Calculated properties

vdW-DF2 run on aniline adsorbed on bare W(110), coverage 0.88 per nm², intact finished: d_min(C_ads-W_surf) = 2.32 Å
r2SCAN on r2SCAN+rVV10 geometries run on Ru(0001), with a full layer of H in fcc hollows, N atom (bonded to 2 C and Hf; N-C 1.45 Å, N-Hf 2.05 Å; one of 2 alike) of intact adsorbed Hf(NMe2)4, coverage 0.99 per nm² (remark: partly dissociated, with a bond stretched by over 18%; a bond of the surface opens; the hole is probably overscreened in this small cell; a charge-transfer final state, so the main line may lie higher) finished: q_Bader(N) with the core hole (hole charge included) = -1.18 e, increase in the adsorbate's Bader electron population with the core hole (an overestimate of the charge transfer) = 0.55
HSE06 (partly with r2SCAN force constants) + T-matrix and Boltzmann transport run on β-trisilicon tetranitride, Be_Si, charge state -2, free-carrier scattering neglected, defect concentration 1 × 10²⁰ cm⁻³, directionally averaged (remark: the same calculation in r2SCAN missed its lab check on dopants that give free carriers; the defect's scattering is probably a little low; the change in the bonds probably reaches beyond the atoms calculated; this method makes the pure crystal's conductivity far too high) finished: κ_lat at 300 K with boundary scattering (L = 20 nm) = 21.9 W/mK, κ_lat at 300 K with boundary scattering (L = 100 nm) = 52.2 W/mK, κ_lat at 300 K with boundary scattering (L = 1000 nm) = 108 W/mK
transition-state theory on rev-vdW-DF2//r2SCAN+rVV10 (no better than guessing on published processes) run on clean W(110) vs. a-Si₃N₄, σ(NH₂) = 4.3 nm⁻², σ(NH) = 4.3 nm⁻², initial uptake of HfCl4 after the inhibitor diethyl disulfide (100 Pa; a full layer wherever it stays), p_precursor = 10 Pa (remark: this method missed its lab check on sticking probabilities; first steps on ideal surfaces, not a film's selectivity; one patch of a glass that a learned potential made; the limits are for a further step that takes 1 s or no time; the slab has a lower form; this approach missed its lab check on selectivity; uptake on Si3N4 may be too high; uptake on W(110) is rough) finished: minimum log10 ratio of the uptake rate on W(110) to that on Si₃N₄ at 150 °C = -14.5, minimum log10 ratio of the uptake rate on W(110) to that on Si₃N₄ at 250 °C = -15.1, minimum log10 ratio of the uptake rate on W(110) to that on Si₃N₄ at 350 °C = -15.6, upper bound for the uptake rate on W(110) relative to that on Si₃N₄, as log10, at 150 °C = -6.3, upper bound for the uptake rate on W(110) relative to that on Si₃N₄, as log10, at 250 °C = -6.0, upper bound for the uptake rate on W(110) relative to that on Si₃N₄, as log10, at 350 °C = -5.7